- RbAlF4 (space group P4/mbm, No. 127): G0W0@r2SCAN least direct gap by G0W0 from r2SCAN 12.58 eV, excess of the least direct gap over the band gap by G0W0 from r2SCAN 0.15 eV